According to RPBE//rev-vdW-DF2, the reaction AlH(Cp)* → Al(Cp)* + H* on Al-terminated θ-CuAl2(001) has an activation energy (Ea) relative to the adsorbed reactant state of 0.28 eV.